First-principles data

ordered PdCoSi0.75Ge0.25 (Pm)
functional: r2SCAN
mean distance from the Pd site to its 13 nearest neighbours: 2.704 Å

cobalt palladium silicide CoPdSi2 (P21)
functional: r2SCAN
mean distance from the Pd site to its 13 nearest neighbours: 2.657 Å